[MACE-MPA-0 (machine-learned potential)] Co2RhAl (P4/mmm) (remark: without LO-TO splitting): top zone-centre optical mode = 303 cm^-1
[rVV10] C7H4NiO2S7 (C2/c), under 2 GPa pressure (remark: without LO-TO splitting): top zone-centre optical mode = 3055 cm^-1
[MACE-MPA-0 (machine-learned potential)] Ti2GaN (R-3m) (remark: without LO-TO splitting): top zone-centre optical mode = 509 cm^-1
[PET-OMat-S (machine-learned potential)] Pb4SnSe3Te2 (R-3m) (remark: without LO-TO splitting): top zone-centre optical mode = 153 cm^-1
[r2SCAN+D3(BJ)] C16H12N8O2 (P-1) (remark: without LO-TO splitting): top zone-centre optical mode = 3222 cm^-1
[r2SCAN] YAgCuIn (F-43m) (remark: without LO-TO splitting): top zone-centre optical mode = 173 cm^-1
[PET-OMAD-S (machine-learned potential)] Sc4BiTeSeS (P2/m) (remark: without LO-TO splitting): top zone-centre optical mode = 310 cm^-1
[PET-OMAD-S (machine-learned potential)] Hf2V3Rh (R-3m) (remark: without LO-TO splitting): top zone-centre optical mode = 331 cm^-1
[AM05] Ge3SeTe2 (Immm) (remark: without LO-TO splitting): top zone-centre optical mode = 136 cm^-1
[MACE-MPA-0 (machine-learned potential)] RuCrCoGa (F-43m) (remark: without LO-TO splitting): top zone-centre optical mode = 215 cm^-1
[MACE-MPA-0 (machine-learned potential)] VGaO2 (R-3m) (remark: doubtful: it relaxed to a cell whose proportions differ from the given one's by over 8%; without LO-TO splitting): top zone-centre optical mode = 481 cm^-1
[PET-MAD-S 1.6 (machine-learned potential)] Sn4Ge2Se3Te3 (P2/m) (remark: without LO-TO splitting): top zone-centre optical mode = 157 cm^-1